[hybrid DFT (HSE06)] Gd2HgS4 in I-42d: computed minimum direct band gap = 1.96 eV, computed band gap including spin-orbit coupling = 1.96 eV
[DFT (r2SCAN)] CrNi₆Cu in P4/mmm: cell volume per atom = 10.8 Å3/atom